First-principles data

With rev-vdW-DF2, we obtain for P4S5 in P21/m (+5.4% shear strain between [100] and [010]) an elastic strain energy of 2.247 meV per atom and a shear stress τ of 0.582 GPa.

With PBE+D4, we obtain for hexagonal La2SSe2 in #187 ((10-10)-plane biaxial strain: -1.5%) an elastic strain energy of 3.282 meV per atom and a mean biaxial stress (tension positive) of -1.024 GPa.

With PET-OMAD-S (machine-learned potential), we obtain for orthorhombic TaHfZr2Ge4 in #47 ((010)-plane biaxial strain: -0.5%) an elastic strain energy of 0.961 meV per atom and a mean biaxial stress (tension positive) of -1.730 GPa.

Calculations on orthorhombic PbSnF4 (lead tin tetrafluoride) in #20 ((010)-plane biaxial strain: -2%) with r²SCAN yield an elastic strain energy of 5.683 meV per atom and a mean biaxial stress (tension positive) of -2.158 GPa.

Calculations on PtCu3Al8 in C222 (-1% biaxial strain in the (100) plane) with EAM (force field) yield an elastic strain energy of 0.980 meV per atom and a mean biaxial stress (tension positive) of -0.979 GPa.

With MACE-MPA-0 (machine-learned potential), we obtain for TaTiO4 in Cmmm (+1.5% biaxial strain in the (100) plane, other dimensions held) an elastic strain energy of 6.539 meV per atom and a mean biaxial stress (tension positive) of 5.809 GPa.

With GGA-PBEsol, we obtain for tetragonal Pb3STe2 in #139 (-1.2% [001] uniaxial strain) an elastic strain energy of 1.901 meV per atom and a uniaxial stress σ (positive in tension) of -1.650 GPa.

Calculations on WZ indium monophosphide (+0.8% [1-100] uniaxial strain) with GFN1-xTB (tight binding) yield an elastic strain energy of 0.386 meV per atom and a uniaxial stress σ (positive in tension) of 0.584 GPa.

With PET-OMAD-S (machine-learned potential), we obtain for trigonal Zn5CdSeTe5 in #156 ((11-20)-plane biaxial strain: +1.6%) an elastic strain energy of 3.910 meV per atom and a mean biaxial stress (tension positive) of 1.377 GPa.

Calculations on a sheet of Bi3Sb3Se2STe6 (+3% uniaxial strain in its plane, at right angles to a shortest lattice vector) with PET-OMAD-S (machine-learned potential) yield an elastic strain energy of 3.093 meV per atom and a uniaxial stress (tension positive) of 1.075 N/m.

Calculations on hexagonal MoSeTe in #187 ((0001)-plane biaxial strain: -2%) with DFT-LDA yield an elastic strain energy of 11.27 meV per atom and a mean biaxial stress (tension positive) of -4.310 GPa.

With PET-OMAD-S (machine-learned potential), we obtain for β1-ZnNi ((001) biaxial strain, ε_∥ = -2.4%, ε_⊥ = 0) an elastic strain energy of 15.07 meV per atom and a mean biaxial stress (tension positive) of -9.223 GPa.

Calculations on trigonal MoWS2Te2 in #156 ((0001)-plane biaxial strain: +4.5%) with PET-OMat-S+D3(BJ) (machine-learned potential) yield an elastic strain energy of 53.96 meV per atom and a mean biaxial stress (tension positive) of 8.566 GPa.

Calculations on GaAs (gallium monoarsenide) ((110)-plane biaxial strain: -1%) with GGA-PBE yield an elastic strain energy of 2.095 meV per atom and a mean biaxial stress (tension positive) of -1.401 GPa.

Calculations on Ge2Si in I-4m2 (+2% biaxial strain in the (001) plane, other dimensions held) with r²SCAN yield an elastic strain energy of 9.304 meV per atom and a mean biaxial stress (tension positive) of 3.470 GPa.

Calculations on trigonal TiSiC2 in #156 ((0001)-plane biaxial strain: +1%) with PET-OMat-S (machine-learned potential) yield an elastic strain energy of 2.599 meV per atom and a mean biaxial stress (tension positive) of 3.430 GPa.

Calculations on Fe3CoB4 in Pm (+3% uniaxial strain along [010]) with PET-OMat-S (machine-learned potential) yield an elastic strain energy of 6.382 meV per atom and a uniaxial stress σ (positive in tension) of 8.303 GPa.

With MACE-MPA-0 (machine-learned potential), we obtain for orthorhombic Cu4CaLi in #65 ((100)-plane biaxial strain: +1.5%) an elastic strain energy of 1.653 meV per atom and a mean biaxial stress (tension positive) of 1.093 GPa.

Calculations on Hg2SO4 in P2/c (-2% biaxial strain in the (001) plane) with PET-OMat-S+D3(BJ) (machine-learned potential) yield an elastic strain energy of 2.100 meV per atom and a mean biaxial stress (tension positive) of -0.913 GPa.

With PET-OMAD-S (machine-learned potential), we obtain for an isolated sheet of NbZrHfSe6 (in-plane ε_xx = ε_yy = +0.75%) an elastic strain energy of 0.947 meV per atom and an average in-plane stress (tensile positive) of 0.535 N/m.

Calculations on trigonal NbTa3S7Se in #156 ((0001) biaxial strain, ε_∥ = +3%, ε_⊥ = 0) with PBE+D3(BJ) yield an elastic strain energy of 25.22 meV per atom and a mean biaxial stress (tension positive) of 6.868 GPa.

With PET-OMAD-S (machine-learned potential), we obtain for orthorhombic MoWSi4 in #65 ((100)-plane biaxial strain: +3%) an elastic strain energy of 35.85 meV per atom and a mean biaxial stress (tension positive) of 13.45 GPa.

Calculations on orthorhombic Ag2Mg3Li3 in #38 ((001)-plane biaxial strain: -1%) with PET-OMat-S (machine-learned potential) yield an elastic strain energy of 0.686 meV per atom and a mean biaxial stress (tension positive) of -0.598 GPa.

Calculations on trigonal NiCo4Rh in #156 (+2.25% strain along the [1-100] axis, no transverse cell relaxation) with PET-OMat-S (machine-learned potential) yield an elastic strain energy of 6.245 meV per atom and a uniaxial stress σ (positive in tension) of 7.507 GPa.